cubic Sr3BiN(110) with a tetragonal V8N(100) overlayer
functional: r²SCAN+rVV10
shortest distance across: 1.81 Å
interface dipole: 2.70 eV

Pm-3m HfRu(100) on P4/nmm NdOCl(001)
functional: r²SCAN+rVV10
shortest distance across: 2.56 Å
interface dipole: 0.943 eV